Relaxed structures from a DFT study of interstitial H at the perfect screw dislocation in GaAs (F-43m)

They can include metastable forms and reference structures, such as a clean host or a free molecule. Learned potentials proposed many of the starting structures, and made any amorphous part.

The defect in the dipole's cell (As288Ga288H, charge +1), relaxed in r2SCAN:
577
Lattice="21.2493 -19.6576 2.0034 20.655 19.6576 -2.0062 0 0 16.0337" pbc="T T T"
Ga 30.109 10.231 -0.971
As 13.843 9.337 -0.754
As 27.778 9.461 -0.761
Ga 13.837 6.885 -0.681
As 25.474 6.174 -0.571
Ga 16.155 10.174 -0.601
Ga 23.125 10.257 -0.574
As 16.155 12.629 -0.564
Ga 25.429 13.56 -0.597
As 18.511 6.121 -0.511
Ga 20.821 6.96 -0.494
As 20.811 9.417 -0.536
As 23.115 12.716 -0.511
Ga 18.462 13.472 -0.476
Ga 18.538 3.667 -0.365
As 18.442 15.927 -0.324
Ga 20.739 16.784 -0.296
Ga 33.947 0.363 0
Ga 40.724 0.4 0.02
As 20.659 19.234 -0.029
Ga 5.786 0.484 0.111
As 25.71 -3.65 0.375
Ga 14.118 -2.956 0.383
As 5.684 2.924 0.386
Ga 28.031 -2.811 0.455
Ga 29.898 0.657 0.476
Ga 35.995 3.623 0.452
As 33.694 2.768 0.638
Ga 7.999 3.698 0.62
As 11.849 -3.882 0.693
As 8.006 6.163 0.733
As 30.418 -6.951 0.83
Ga 11.81 -6.298 0.775
Ga 31.294 6.953 0.906
As 10.337 9.396 0.979
As 31.294 9.413 0.985
As 9.459 -6.969 1.12
Ga 10.326 6.937 1.062
Ga 32.753 -6.228 1.221
As 28.944 6.263 1.215
Ga 12.676 10.14 1.223
As 32.738 -3.79 1.294
H 31.892 -1.152 1.333
As 12.722 2.784 1.327
Ga 28.974 3.842 1.303
Ga 26.617 10.282 1.284
As 15.017 6.084 1.368
Ga 24.307 6.993 1.44
As 17.325 9.373 1.42
As 24.298 9.451 1.413
As 26.615 12.744 1.358
Ga 14.993 13.431 1.438
Ga 7.038 -2.766 1.525
Ga 15.027 3.628 1.517
As 21.993 6.153 1.516
Ga 17.33 6.917 1.471
Ga 19.637 10.212 1.47
As 19.627 12.668 1.523
Ga 21.935 13.512 1.518
As 4.738 -3.637 1.582
Ga 35.038 -2.954 1.6
As 26.682 2.899 1.576
As 10.706 -0.567 1.659
As 19.711 2.849 1.674
Ga 22.015 3.696 1.659
As 21.901 15.966 1.68
Ga 12.939 0.368 1.916
Ga 26.602 0.424 1.884
As 17.497 -0.453 2.018
As 35.014 -0.5 1.998
As 24.331 -0.397 1.975
Ga 2.28 0.44 2.002
Ga 19.789 0.401 1.961
As 6.954 -0.331 2.095
Ga 37.295 0.364 2.055
As 20.006 -16.807 2.299
Ga 22.306 -15.952 2.31
As 22.2 -3.689 2.281
Ga 17.568 -2.906 2.273
Ga 24.503 -2.837 2.316
As 22.284 -13.497 2.449
As 19.925 -6.985 2.443
Ga 22.235 -6.144 2.444
As 15.267 -3.751 2.403
As 37.186 2.811 2.405
Ga 4.531 3.733 2.408
Ga 17.631 -12.739 2.501
Ga 24.595 -12.658 2.519
As 17.624 -10.28 2.55
As 24.596 -10.198 2.548
Ga 19.936 -9.443 2.496
Ga 15.279 -6.207 2.542
As 15.319 -13.573 2.605
As 26.919 -6.897 2.599
As 29.276 -3.613 2.592
Ga 10.608 -2.913 2.612
Ga 26.909 -9.354 2.677
As 9.171 3.014 2.722
Ga 12.968 -9.477 2.764
As 12.969 -7.026 2.776
Ga 29.252 -6.086 2.771
Ga 32.49 3.66 2.775
As 32.483 6.121 2.848
Ga 29.938 0.702 2.999
Ga 30.114 10.251 3.04
Ga 9.071 0.609 3.067
As 11.521 6.104 3.134
As 33.942 -7.08 3.223
Ga 8.288 -6.099 3.187
Ga 11.519 3.638 3.23
Ga 31.593 -2.925 3.319
As 30.132 3.094 3.308
Ga 13.843 6.899 3.339
Ga 27.779 7.026 3.269
As 13.841 9.353 3.273
As 27.781 9.478 3.264
As 8.311 -3.627 3.361
As 25.47 6.186 3.439
Ga 16.157 10.177 3.413
Ga 23.123 10.25 3.434
Ga 25.426 13.55 3.403
As 18.504 6.109 3.498
Ga 20.816 6.953 3.513
As 20.809 9.41 3.472
As 16.154 12.632 3.454
As 23.113 12.707 3.495
Ga 18.462 13.474 3.539
As 36.236 -3.773 3.582
Ga 3.544 -2.831 3.646
As 16.215 2.808 3.581
Ga 18.526 3.653 3.645
Ga 25.496 3.727 3.56
Ga 38.532 -2.917 3.705
As 23.187 2.889 3.68
As 18.436 15.929 3.694
Ga 20.732 16.786 3.72
As 27.864 -0.325 3.903
As 38.501 -0.466 3.993
As 3.384 -0.392 3.992
As 20.947 -0.424 3.988
Ga 16.258 0.369 3.964
Ga 23.22 0.439 3.959
Ga 40.776 0.4 4.021
As 20.653 19.235 4.014
As 13.931 -0.481 4.066
Ga 5.65 0.442 4.074
Ga 33.902 0.362 4.072
As 23.479 -16.769 4.292
Ga 18.833 -15.997 4.339
As 18.736 -3.726 4.29
Ga 21.034 -2.874 4.257
As 31.647 -0.553 4.278
Ga 18.762 -6.181 4.442
As 25.699 -3.631 4.381
Ga 14.075 -2.927 4.39
Ga 28.007 -2.764 4.444
As 5.706 2.91 4.397
As 18.807 -13.539 4.484
As 25.761 -13.47 4.53
Ga 21.116 -12.695 4.463
As 21.109 -10.237 4.503
Ga 23.422 -9.396 4.536
As 16.454 -7.018 4.532
As 23.416 -6.937 4.472
Ga 35.994 3.629 4.468
Ga 16.46 -9.474 4.571
Ga 25.731 -6.092 4.56
Ga 14.153 -12.754 4.653
Ga 28.073 -12.649 4.699
As 14.149 -10.303 4.721
As 28.077 -10.197 4.703
As 11.742 -3.661 4.679
As 33.692 2.781 4.662
Ga 7.993 3.836 4.68
As 30.415 -6.964 4.84
Ga 11.759 -6.146 4.776
As 7.985 6.258 4.756
Ga 30.404 -9.42 4.93
Ga 31.284 6.951 4.916
As 10.339 9.413 4.987
As 31.289 9.411 4.99
As 9.45 -6.942 5.136
Ga 10.331 6.956 5.067
Ga 32.768 -6.298 5.195
As 28.948 6.215 5.247
Ga 12.668 10.175 5.247
As 32.81 -3.88 5.257
Ga 26.604 10.295 5.296
As 12.717 2.733 5.367
Ga 28.942 3.765 5.37
As 15.014 6.065 5.381
As 17.326 9.368 5.43
As 24.293 9.449 5.424
As 26.599 12.747 5.372
Ga 7.058 -2.808 5.5
Ga 15.025 3.602 5.538
As 21.987 6.155 5.526
Ga 17.328 6.909 5.482
Ga 24.3 6.991 5.452
Ga 19.64 10.21 5.479
As 19.634 12.668 5.532
Ga 14.984 13.44 5.452
Ga 21.944 13.515 5.525
As 4.745 -3.653 5.583
Ga 35.081 -2.964 5.595
As 26.64 2.929 5.586
Ga 9.035 0.558 5.673
As 19.71 2.849 5.68
Ga 22.014 3.701 5.665
As 21.914 15.972 5.685
Ga 19.772 0.399 5.943
Ga 26.692 0.48 5.867
As 17.492 -0.462 5.967
As 35.132 -0.516 5.955
As 6.827 -0.386 6.026
As 24.398 -0.378 5.98
Ga 37.375 0.368 6.035
Ga 12.844 0.328 6.133
Ga 2.285 0.439 6.058
As 20.014 -16.809 6.308
Ga 22.311 -15.958 6.317
As 22.206 -3.681 6.295
Ga 17.559 -2.911 6.268
Ga 24.507 -2.823 6.331
As 15.26 -3.759 6.385
As 37.197 2.805 6.405
Ga 4.529 3.732 6.392
As 22.289 -13.502 6.457
Ga 17.632 -12.735 6.512
Ga 24.598 -12.66 6.529
Ga 19.938 -9.438 6.508
As 19.929 -6.98 6.457
Ga 15.277 -6.214 6.538
Ga 22.239 -6.138 6.456
As 15.321 -13.569 6.622
As 17.626 -10.276 6.564
As 24.591 -10.205 6.555
As 26.902 -6.924 6.601
As 29.225 -3.65 6.571
Ga 12.963 -9.478 6.74
Ga 26.908 -9.382 6.68
As 12.96 -7.023 6.724
As 9.166 2.873 6.655
Ga 29.223 -6.107 6.772
Ga 10.607 -3.014 6.826
Ga 32.436 3.64 6.789
As 31.63 -0.579 6.868
As 32.461 6.106 6.857
Ga 31.568 -3.008 7.135
As 10.69 -0.588 7.083
As 11.505 6.104 7.136
Ga 30.108 10.24 7.05
Ga 8.268 -6.105 7.209
Ga 11.475 3.641 7.204
As 33.919 -7.034 7.26
As 30.113 2.899 7.31
Ga 13.836 6.89 7.34
Ga 27.766 7.045 7.261
As 13.842 9.344 7.271
As 27.772 9.487 7.267
As 8.269 -3.647 7.402
Ga 16.155 10.177 7.42
Ga 23.127 10.257 7.445
Ga 25.431 13.559 7.423
As 18.513 6.12 7.509
As 25.465 6.187 7.45
Ga 20.823 6.96 7.526
As 20.814 9.416 7.484
As 16.153 12.633 7.461
As 23.117 12.716 7.509
Ga 18.461 13.473 7.544
As 36.222 -3.768 7.609
Ga 3.56 -2.825 7.649
As 16.242 2.812 7.599
Ga 25.484 3.73 7.598
Ga 38.516 -2.914 7.721
As 23.176 2.89 7.69
Ga 18.54 3.667 7.655
As 18.437 15.927 7.698
Ga 20.734 16.782 7.723
As 27.755 -0.394 7.93
Ga 33.788 0.308 7.876
Ga 23.211 0.437 7.944
As 38.448 -0.467 8.036
As 3.487 -0.381 8.013
As 20.92 -0.419 7.988
Ga 16.423 0.376 7.97
Ga 40.725 0.397 8.049
As 20.651 19.232 8
As 14.182 -0.504 8.055
Ga 5.788 0.485 8.132
Ga 29.957 0.582 8.239
As 23.474 -16.767 8.307
Ga 18.837 -15.994 8.347
As 18.721 -3.72 8.297
Ga 21.023 -2.87 8.264
As 25.69 -3.655 8.387
Ga 14.119 -2.955 8.401
As 5.686 2.926 8.405
As 18.81 -13.54 8.491
As 25.764 -13.469 8.543
Ga 21.117 -12.698 8.469
As 21.109 -10.242 8.511
Ga 23.42 -9.402 8.546
As 16.441 -7.014 8.542
As 23.41 -6.947 8.482
Ga 18.752 -6.178 8.451
Ga 28.003 -2.814 8.472
Ga 35.967 3.598 8.46
Ga 16.448 -9.474 8.581
Ga 25.723 -6.109 8.568
As 33.661 2.725 8.634
Ga 8 3.701 8.638
Ga 14.132 -12.749 8.662
Ga 28.07 -12.628 8.743
As 14.127 -10.284 8.727
As 28.076 -10.179 8.728
As 11.851 -3.879 8.711
As 30.404 -6.947 8.843
Ga 11.811 -6.295 8.794
As 8.008 6.168 8.75
Ga 30.408 -9.408 8.943
Ga 31.289 6.955 8.927
As 10.335 9.407 8.995
As 31.292 9.414 9.002
As 9.459 -6.963 9.138
Ga 10.327 6.946 9.078
Ga 32.715 -6.154 9.2
As 28.941 6.258 9.23
Ga 12.664 10.186 9.226
As 32.705 -3.687 9.256
As 12.723 2.785 9.345
Ga 28.962 3.834 9.308
Ga 26.615 10.288 9.314
As 15.018 6.086 9.386
As 17.326 9.375 9.439
As 24.297 9.455 9.435
As 26.615 12.749 9.382
Ga 14.975 13.461 9.448
Ga 7.04 -2.766 9.543
Ga 15.027 3.629 9.535
As 21.993 6.154 9.538
Ga 17.331 6.919 9.489
Ga 24.305 6.997 9.464
Ga 19.638 10.214 9.488
As 19.626 12.67 9.541
Ga 21.935 13.512 9.536
As 4.74 -3.637 9.602
Ga 35.026 -2.922 9.593
As 26.669 2.904 9.582
As 10.707 -0.566 9.677
As 19.712 2.849 9.695
Ga 22.015 3.697 9.681
As 21.899 15.966 9.698
As 34.872 -0.489 9.945
Ga 12.94 0.369 9.934
Ga 26.615 0.431 9.906
As 17.498 -0.454 10.04
As 24.34 -0.394 9.987
Ga 2.274 0.438 10.026
Ga 19.789 0.4 9.988
Ga 37.191 0.36 10.032
As 6.957 -0.33 10.114
As 20.005 -16.81 10.322
Ga 22.305 -15.954 10.33
As 22.198 -3.69 10.299
Ga 17.569 -2.907 10.293
Ga 24.5 -2.836 10.335
As 15.268 -3.752 10.421
As 37.156 2.803 10.418
Ga 4.53 3.733 10.426
As 22.283 -13.499 10.468
Ga 17.621 -12.75 10.516
Ga 24.593 -12.661 10.538
Ga 19.932 -9.447 10.514
As 19.923 -6.988 10.461
Ga 22.233 -6.145 10.463
As 15.307 -13.591 10.617
As 17.619 -10.288 10.567
As 24.593 -10.202 10.565
As 26.91 -6.904 10.614
Ga 15.279 -6.208 10.56
As 29.265 -3.624 10.578
Ga 10.609 -2.912 10.631
Ga 26.905 -9.357 10.695
As 9.172 3.016 10.739
Ga 12.968 -9.479 10.782
As 12.969 -7.027 10.793
Ga 29.237 -6.083 10.785
Ga 30.143 0.56 10.763
Ga 32.468 3.636 10.772
As 32.478 6.102 10.859
Ga 9.073 0.611 11.085
As 11.521 6.11 11.149
Ga 30.115 10.245 11.06
As 33.914 -7.019 11.217
Ga 8.289 -6.098 11.208
Ga 31.564 -2.796 11.241
As 30.134 2.967 11.24
Ga 11.519 3.643 11.246
Ga 13.84 6.913 11.347
Ga 27.79 7.006 11.293
As 13.835 9.372 11.273
As 27.785 9.465 11.286
As 8.313 -3.626 11.38
Ga 16.151 10.19 11.424
Ga 25.425 13.552 11.424
As 18.504 6.11 11.516
As 25.473 6.184 11.458
Ga 20.815 6.954 11.532
As 20.808 9.411 11.491
Ga 23.122 10.251 11.455
As 16.144 12.647 11.461
As 23.113 12.708 11.514
As 36.207 -3.741 11.595
As 16.216 2.808 11.598
Ga 25.5 3.726 11.574
Ga 18.454 13.482 11.551
Ga 38.508 -2.907 11.716
Ga 3.542 -2.833 11.664
As 23.192 2.886 11.699
Ga 18.527 3.653 11.664
As 18.424 15.938 11.703
Ga 20.723 16.788 11.733
As 27.956 -0.309 11.849
As 38.427 -0.456 11.986
As 3.384 -0.393 12.01
As 20.962 -0.423 12.01
Ga 16.257 0.368 11.984
Ga 23.243 0.434 11.98
Ga 40.723 0.397 12.03
As 20.635 19.238 12.013
As 13.93 -0.482 12.084
Ga 33.706 0.282 12.066
Ga 5.65 0.442 12.092
As 23.478 -16.77 12.311
As 18.739 -3.727 12.309
Ga 21.039 -2.875 12.278
As 31.497 -0.632 12.325
Ga 18.81 -16.006 12.354
As 25.707 -3.631 12.392
Ga 14.075 -2.928 12.407
Ga 28.011 -2.74 12.421
As 5.707 2.91 12.414
As 18.797 -13.547 12.5
As 25.762 -13.469 12.547
Ga 21.108 -12.7 12.48
As 21.105 -10.241 12.52
As 16.454 -7.022 12.55
As 23.416 -6.937 12.49
Ga 18.762 -6.183 12.46
Ga 35.952 3.606 12.485
Ga 16.457 -9.48 12.588
Ga 23.42 -9.398 12.553
Ga 25.733 -6.091 12.577
Ga 14.145 -12.767 12.668
Ga 28.074 -12.646 12.717
As 14.147 -10.313 12.736
As 28.08 -10.192 12.72
As 11.742 -3.663 12.697
As 33.653 2.738 12.665
Ga 7.993 3.837 12.697
Ga 11.759 -6.149 12.794
As 7.986 6.259 12.773
Ga 30.405 -9.405 12.948
As 30.419 -6.949 12.853
Ga 31.291 6.929 12.931
As 10.339 9.417 13.003
As 31.29 9.394 13.006
Ga 10.331 6.96 13.083
As 9.451 -6.947 13.155
Ga 32.765 -6.239 13.213
As 32.79 -3.816 13.222
As 28.971 6.142 13.247
Ga 28.978 3.665 13.349
Ga 12.669 10.179 13.255
Ga 26.606 10.288 13.312
As 12.716 2.734 13.382
As 15.011 6.069 13.389
As 17.322 9.372 13.44
As 24.294 9.446 13.442
As 26.599 12.742 13.39
Ga 7.058 -2.808 13.517
As 21.989 6.153 13.543
Ga 17.325 6.913 13.496
Ga 24.302 6.986 13.471
Ga 19.636 10.214 13.494
As 19.629 12.672 13.543
Ga 14.98 13.448 13.466
Ga 21.94 13.517 13.541
As 4.744 -3.652 13.601
Ga 35.053 -2.933 13.626
As 26.654 2.913 13.594
Ga 15.023 3.605 13.551
Ga 9.035 0.559 13.69
As 19.713 2.849 13.698
Ga 22.019 3.698 13.682
As 21.911 15.975 13.697
Ga 26.77 0.467 13.838
As 17.496 -0.462 13.984
As 35.046 -0.478 13.966
As 6.829 -0.387 14.042
As 24.453 -0.379 13.992
Ga 19.777 0.398 13.959
Ga 37.311 0.366 14.048
Ga 12.842 0.328 14.148
Ga 2.272 0.439 14.066
As 19.999 -16.811 14.322
Ga 22.301 -15.961 14.331
As 22.217 -3.68 14.314
Ga 17.559 -2.912 14.286
Ga 24.523 -2.824 14.346
As 15.26 -3.761 14.401
As 37.183 2.808 14.421
Ga 4.526 3.731 14.407
As 22.285 -13.504 14.473
Ga 17.62 -12.744 14.528
Ga 24.596 -12.66 14.545
Ga 19.935 -9.442 14.525
As 19.93 -6.982 14.474
Ga 22.242 -6.138 14.473
As 15.308 -13.585 14.639
As 17.622 -10.283 14.58
As 24.592 -10.204 14.571
As 26.911 -6.918 14.619
Ga 15.276 -6.217 14.555
As 29.237 -3.632 14.576
Ga 26.911 -9.377 14.696
As 12.959 -7.029 14.741
As 9.166 2.872 14.671
Ga 12.961 -9.486 14.756
Ga 29.234 -6.092 14.787
Ga 10.606 -3.015 14.842
Ga 32.452 3.61 14.794
As 32.463 6.087 14.877
As 10.69 -0.589 15.099
Ga 8.267 -6.108 15.226
Ga 31.589 -3.055 15.169
Ga 11.474 3.64 15.22
As 11.505 6.102 15.151
As 33.92 -7.032 15.265
Ga 27.783 7.011 15.256
As 8.269 -3.649 15.418
As 30.135 2.861 15.352
As 36.217 -3.757 15.624
As 16.24 2.813 15.612
Ga 25.5 3.715 15.614
Ga 38.513 -2.908 15.737
Ga 3.557 -2.824 15.664
As 23.187 2.886 15.705
As 31.771 -0.737 15.907
Ga 23.233 0.433 15.947
As 38.444 -0.46 16.035
As 3.483 -0.379 16.021
As 20.935 -0.419 15.999
As 27.788 -0.396 15.963
Ga 16.421 0.377 15.984
As 14.181 -0.505 16.07
As 23.47 -16.767 16.32
As 18.724 -3.719 16.313
Ga 21.027 -2.87 16.279
Ga 18.826 -15.995 16.361
As 18.807 -13.54 16.507
Ga 21.116 -12.698 16.484
As 21.11 -10.241 16.527
As 23.416 -6.944 16.499
Ga 18.752 -6.178 16.467
As 25.762 -13.47 16.558
Ga 16.446 -9.475 16.597
Ga 23.423 -9.4 16.562
As 16.441 -7.015 16.559
Ga 25.731 -6.105 16.584
Ga 14.129 -12.756 16.679
As 14.126 -10.289 16.745
As 28.076 -10.181 16.745
Ga 28.068 -12.63 16.76
Ga 30.407 -9.41 16.961
